DFT results

Compound; System; Method; Remark; Y 3d binding energy shift with respect to the corresponding site in the pristine bulk [eV]; Y 3d binding energy minus its site-averaged value in the defect-free lattice [eV]
C-type Y2O3; hafnium-for-yttrium substitution adjacent to a hydrogen interstitial defect, charge 0, on the Y site with 6 O at 2.28 Å, atom: Y with 6 O at 2.23 to 2.43 Å and 1 H at 2.28 Å, 2.3 Å from the defect; PBEsol ΔSCF on r2SCAN geometries; such values missed their lab check, which had only other elements; 0.03; 0.01